DFT results

* AlGa3P4 [P-43m, cubic], Au-for-Al substitution (AuAl), ordered alloy: r²SCAN Bader charge of the Au atom (defect charge -1) -0.19 e, Bader charge of the Au atom (defect charge -2) -0.27 e
* 2H-molybdenum ditelluride, Au-for-Mo substitution (AuMo): r2SCAN+rVV10 Bader charge of the Au atom (defect charge +1) -0.38 e, Bader charge of the Au atom (defect charge 0) -0.39 e, Bader charge of the Au atom (defect charge -1) -0.38 e